DFT results

[HISS] Se_As substitution at an As dangling-bond site (one As, one Ga and one In back-bond) near the Al2O3/As-terminated In0.5Ga0.5As(001) interface, d = 0.9 Å into In0.5Ga0.5As, interface 1: upper As-term. In0.5Ga0.5As(001)/Al2O3 (remark: one site in one model; not checked against measurements): passivation reaction energy (negative if exothermic) exchanging atoms with trigonal Se and grey As (Fermi level at mid-gap of In0.5Ga0.5As) = -1.11 eV